Computed values

| crystal | space group | system | theory | result |
|---|---|---|---|---|
| RbN2 | I4/mmm, No. 139 | on the lattice of CsN2 | DFT (PBEsol) | ⟨dNN⟩ 1.787 angstrom; ⟨dNN⟩ (Rb site, 10-fold coordination) 3.218 angstrom |
| hcp Ag | P6_3/mmc, No. 194 | +1% uniaxial strain along [0001], other dimensions held | DFT (PBE) | ⟨dNN⟩ 2.937 angstrom; shortest bond length from Ag to its first coordination sphere 2.937 angstrom; longest Ag bond length in the first coordination shell 2.951 angstrom |